Calculated properties

Within RPBE, diffusion of the interstitial H along the Σ3 (112)[1-10] symmetric tilt grain boundary in CsCl-type RhAl (remark: not checked against measurements) is found to have a segregation energy from the same defect in bulk RhAl (negative if bound) of -0.93 eV.